Simulation summary

Compound, Space group, Case, Functional, Remark, Result
Ti2NbRu6Al3, C2/m, "neutral Ru vacancy (next to 4 Al, 2 Nb and 2 Ti), 24-atom cell", DFT (PBEsol), -, electronic DOS in a window of about ±0.4 eV centered on the Fermi energy 0.668 states/eV per atom
Ta₃Nb₂Mo₂P₇, P3m1, "Hf substitutional on Nb (site 2 of 2), 1-in-6 replacement", r2SCAN+SOC, -, electronic DOS in a window of about ±0.4 eV centered on the Fermi energy 0.322 states/eV per atom
Sn5HgSe6, C2/m, "neutral Se vacancy (site 1 of 2), 36-atom cell", GAM, -, electronic DOS in a window of about ±0.4 eV centered on the Fermi energy 0.199 states/eV per atom
Ba₂Ti₆O₁₃, C2/m, "Y substitutional on Ba, 1-in-4 replacement", mBEEF, -, electronic DOS in a window of about ±0.4 eV centered on the Fermi energy 0.327 states/eV per atom
YB4, P4/mbm, "S substituting for B (site 2 of 3), 6.25% S", DFT (PBEsol), -, electronic DOS in a window of about ±0.4 eV centered on the Fermi energy 0.163 states/eV per atom
NiIn₃, P4₂/mnm, -, DFT (r2SCAN), -, electronic DOS in a window of about ±0.4 eV centered on the Fermi energy 0.460 states/eV per atom
Ba2AuSe, Cmcm, -, vdW-DF2, -, electronic DOS in a window of about ±0.4 eV centered on the Fermi energy 0.607 states/eV per atom
Ba₂Pt₃PdGe₄, P4̄m2, "neutral Ge vacancy (site 3 of 3), 30-site supercell", rMS-RPBEl, -, electronic DOS in a window of about ±0.4 eV centered on the Fermi energy 0.466 states/eV per atom
Ti4PbSiN2, P2/m, -, DFT (r2SCAN), "doubtful: the cells may differ in a second way, such as a distortion that only some of them made, so their differences needn't come from the stated change", electronic DOS in a window of about ±0.4 eV centered on the Fermi energy 0.541 states/eV per atom; mixing enthalpy with respect to R3̄m Ti₂PbN and R3̄m Ti₂SiN 44.37 meV/atom
HfNiAl, P6̄2m, -, LAK, -, electronic DOS in a window of about ±0.4 eV centered on the Fermi energy 0.390 states/eV per atom
Pt4SSe5Te2, P1, "neutral Pt-on-Te antisite (site 1 of 2), 24-atom cell", rVV10, -, electronic DOS in a window of about ±0.4 eV centered on the Fermi energy 0.297 states/eV per atom
TiSn₃S₆Te₂, P3m1, "Cl substitutional on S (site 3 of 6), 1-in-24 replacement", rVV10, doubtful, electronic DOS in a window of about ±0.4 eV centered on the Fermi energy 0.399 states/eV per atom
V2Ru3Fe3, R3m, -, DFT (r2SCAN), doubtful, electronic DOS in a window of about ±0.4 eV centered on the Fermi energy 0.516 states/eV per atom; spin polarization ratio near the Fermi energy -14.97 %; max. atomic spin moment ms 3.274 Bohr magnetons
MnPd₈, I4/mmm, "neutral Pd vacancy (next to 2 Mn and 10 Pd), 27-site supercell", DFT (PBEsol), -, electronic DOS in a window of about ±0.4 eV centered on the Fermi energy 1.263 states/eV per atom; spin polarization ratio near the Fermi energy 16.13 %; M_tot per cell 14.39 Bohr magnetons; max. atomic spin moment ms 3.907 Bohr magnetons
Hf2V3Pt, R-3m, "Pd substituting for Pt, 1 in 4", optB88-vdW, -, electronic DOS in a window of about ±0.4 eV centered on the Fermi energy 0.960 states/eV per atom
Zr₃CrSe₆, R3̄, "Bi substitutional on Zr (site 2 of 2), 1-in-9 replacement", DFT (r2SCAN), -, electronic DOS in a window of about ±0.4 eV centered on the Fermi energy 0.408 states/eV per atom; spin polarization ratio near the Fermi energy 16.13 %; M_tot per cell 13.45 Bohr magnetons; max. atomic spin moment ms 3.901 Bohr magnetons
MgPd₅Ga₂, I4/mmm, "neutral Mg-on-Ga antisite defect, 32-site supercell", optB88-vdW, -, electronic DOS in a window of about ±0.4 eV centered on the Fermi energy 0.278 states/eV per atom
Sn₆Te₄Se, C2, -, DFT (r2SCAN), -, electronic DOS in a window of about ±0.4 eV centered on the Fermi energy 0.370 states/eV per atom
Ta₃Sn, P4/mmm, "Bi substitutional on Sn, 1-in-8 replacement", HISS, -, electronic DOS in a window of about ±0.4 eV centered on the Fermi energy 0.526 states/eV per atom
HfZrTiN₃, P2/m, "neutral Zr-on-Ti antisite defect (site 2 of 2), 24-site supercell", DFT (PBEsol), -, electronic DOS in a window of about ±0.4 eV centered on the Fermi energy 0.331 states/eV per atom
RhZnSn, F4̄3m, "neutral Zn self-interstitial, 24-site supercell", r2SCAN+SOC, -, electronic DOS in a window of about ±0.4 eV centered on the Fermi energy 0.395 states/eV per atom
cubic perovskite SrFeO₃, -, "neutral O self-interstitial, 35-site supercell", DFT (PBEsol), -, electronic DOS in a window of about ±0.4 eV centered on the Fermi energy 0.258 states/eV per atom; spin polarization ratio near the Fermi energy -34.26 %; M_tot per cell 22.67 Bohr magnetons; max. atomic spin moment ms 2.704 Bohr magnetons
Ti5Ir6Zn, C2/m, -, rev-vdW-DF2, -, electronic DOS in a window of about ±0.4 eV centered on the Fermi energy 0.678 states/eV per atom
In₃S₄, P1̄, "Se substitutional on S (5-fold site), 1-in-20 replacement", r2SCAN+SOC, -, electronic DOS in a window of about ±0.4 eV centered on the Fermi energy 0.184 states/eV per atom